Calculated properties

Crystal; Space group; System; Method; Remark; Result
perovskite-structured SrTiO3; -; epitaxial (001) film fully strained on SrVO3, I4cm phase; DD-PBE0 on r²SCAN+rVV10 geometries; not checked against measurements; computed band gap 3.67 eV
amorphous SiO2 with 4.1×10¹⁴ OH/cm²; -; "reaction O-[C3H9Si]* + Ta(NMe2)5 → O-Ta(NMe2)4* + [C3H9Si]NMe2 (Ta(NMe2)5 = pentakis(dimethylamido)tantalum) at a full inhibitor layer of (dimethylamino)trimethylsilane (bound by SiMe3(NMe2) + H* → SiC3H9* + C2H7N; 2.8 per nm²), less one molecule per cell,, in-plane cell area 1.45 nm², pressure of the gas 10 Pa"; transition-state theory on r²SCAN+rVV10; "not checked against measurements; a higher saddle may lie on the way; one patch of a glass that a learned potential made; the slab has a lower form; with estimated vibrations"; "base-10 logarithm of the per-site net rate in s⁻¹ at 150 °C, assuming no competing reactions -32.3; base-10 logarithm of the per-site net rate in s⁻¹ at 250 °C, assuming no competing reactions -27.0; base-10 logarithm of the per-site net rate in s⁻¹ at 350 °C, assuming no competing reactions -23.4"
amorphous In-Zn mixed oxide with a molar In-to-Zn ratio of 1:3; -; "Zn atom (neighbours O at 1.98, 2.02, 2.03 and 2.18 Å; nearest metal Zn at 2.92 Å; 2.1 Å from the defect) at an O vacancy (charge +1; the missing O was bonded to 4 Zn; nearest metals Zn at 1.9 Å, Zn at 2.1 Å, Zn at 2.3 Å, Zn at 2.4 Å and Zn at 3.4 Å)"; HSE06 on r²SCAN geometries; "not checked against measurements; a learned potential made the glass; the structure isn't a minimum in HSE06; it may ionize in a larger cell; the isotropic part lacks core polarization; this form is never the stable one in HSE06"; "isotropic HFCC of ⁶⁷Zn 58.2 MHz; principal value of A(⁶⁷Zn) with the smallest magnitude 54.1 MHz; principal ⁶⁷Zn HFCC (middle in magnitude) 56.4 MHz; ⁶⁷Zn hyperfine tensor eigenvalue of greatest magnitude 64.2 MHz"
O vacancy in the vicinity of the a-Al2O3/a-HfO2 interface; -; distance to interface 2 = 1.7 Å, in a-HfO2, nearest neighbors 1 × Al, 2 × Hf; HSE06; "one site in one model; shallow levels aren't counted; includes a wider rearrangement of the stack; the carrier is trapped on other atoms nearby; a lower structure may be missing"; "stable charge state at the VBM of amorphous HfO2 2 e; equilibrium defect charge in the n-type limit, EF = EC of amorphous HfO2 -1 e"
hawleyite (CdS); -; Sn_S; DD-RSH-CAM; -; "trap level Et − Ev (4+/1+) 1.26 eV; trap depth Ec − Et (4+/1+) 1.42 eV; trap level Et − Ev (1+/0) 1.83 eV; trap depth Ec − Et (1+/0) 0.85 eV; trap level Et − Ev (0/1-) 2.37 eV; trap depth Ec − Et (0/1-) 0.31 eV"
Pt(111)/w-Al0.67Sc0.33N(0001)/Pt(111) capacitor in short circuit; -; 8 cation planes thick, ordered alloy with zigzag chains of the rarer cation, fcc Pt strained to fit the film, abrupt single-domain model, with 1/3 N removed and 1/3 O added for each outermost cation at its top interface; PBEsol on r²SCAN+rVV10 geometries; "not checked against measurements; such voltages were far off in lab checks, mostly with the wrong sign"; internal bias voltage at zero displacement field (top minus bottom electron barrier height) -0.23 V
exchange reaction SiH(CH3)3(g) + BH3(g) → SiH2(CH3)2(g) + BH2CH3(g); -; -; ωB97X-D3(BJ); -; "internuclear separation of the reacting Si–C bond in the first reactant 1.87 angstrom; Mayer bond index for the Si-C bond that reacts in the first reactant 1.11; Hirshfeld charge of Si in the first reactant 0.36 e; separation between the B and H atoms of the second reactant's reacting bond 1.20 angstrom; BO_Mayer(B–H) of the reacting bond in reactant 2 0.98; q_Hirshfeld(B) in reactant 2 0.18 e"
amorphous Al2O3 with 7.2 OH per nm²; -; "reaction O-H* + MoO2Cl2 → O-MoO2Cl* + HCl at a full inhibitor layer of butylamine (bound by BuNH2 + OH* → C4H10N* + H2O; 3.6 per nm²), 1.11 nm² cell"; optB88-vdW//r²SCAN+rVV10; "not checked against measurements; one patch of a glass that a learned potential made; the separated products may be too high; the slab has a lower form"; net reaction energy with reactants and products at infinite separation -0.30 eV
pair of neutral K and Ir atoms in vacuum; -; lowest-energy state found, with respect to the isolated atoms; scalar-relativistic r²SCAN; "not checked against measurements; lacks spin-orbit coupling, which matters here"; "interaction energy at a separation of 1.6 Å 6.976 eV; interaction energy at a separation of 1.8 Å 1.995 eV; interaction energy at a separation of 2 Å -0.116 eV; interaction energy at a separation of 2.2 Å -1.156 eV"
N2* on Ir(211); -; -; rev-vdW-DF2; -; "d_min(N–Ir), adsorbate N to surface Ir 1.93 angstrom; adsorbate N–N bond length 1.12 angstrom"
cubic AlAs; -; H_i, charge -1, C2v symmetry, local vibrational mode: the 2nd highest of 4; PBEsol at r²SCAN's lattice; the cell may be too small; ω_harm (64-site cell, 1 k-point) 908 cm^-1
amorphous Si3N4 with 4.3 NH2 and 4.3 NH per nm²; -; reaction WCl5 → WCl5* (in which the surface's Si-N bond parts), 1.16 nm² cell; HSE06-D3(BJ)//r²SCAN+rVV10; "r2SCAN+rVV10 missed its lab check on barriers; its edge-sharing tetrahedra may be unusually reactive; one patch of a glass that a learned potential made; the slab has a lower form"; energy of the transition state with respect to the separated reactants -1.31 eV
polar Pca2₁ ZrO2 containing Ga on 6.25% of cation sites together with compensating O-site vacancies on 1.56% of O sites; -; (111) film, equibiaxial strain +1%, one SQS realization, cell contents Zr30Ga2O63; r²SCAN+rVV10; -; "average Z*_Born(Ga) 3.50 e; average Z*_Born(Zr) 5.34 e; average Z*_Born(O) -2.65 e"
LuPd2Si2; I4/mmm; geometry optimized at the r²SCAN level; PBEsol + Boltzmann transport with a constant mean free path; the same calculation in r2SCAN missed its lab check; "Hall carrier density at 295 K from the absolute value of the average Hall coefficient 9.17 ×10²² cm⁻³; carrier Hall mobility normalised to a mean free path of 1 nm at 295 K 0.623 cm²/(V s)"
bare Co(0001) slab; -; "C atom (in C7H10Pt; bonded to H and 2 C, and to 2 Co of the surface) of reacted Pt(MeCp)Me3 (split into C7H10Pt (on Co) and 2 × CH3 (on Co)), θ = 1.19 nm⁻²"; PBEsol ΔSCF on r²SCAN+rVV10 geometries; "its lab check passed, but had no case like this; other products may be lower"; C 1s core-level binding energy (CLBE, Fermi-level reference, aligned to one measured peak) 284.39 eV
Hf0.5Zr0.5O2 in space group Pca2₁ (No. 29); -; -3% biaxial strain relative to the polar phase's (111) plane, lowest-energy orientation for this phase, one Hf16Zr16O64 SQS cell; HSE06 on r²SCAN+rVV10 geometries; not checked against measurements; "E_HOMO − E_HOMO(polar Pca2_1 film), anion-aligned 0.00 eV; CBM relative to the polar Pca21 film's CBM, anion-aligned 0.00 eV"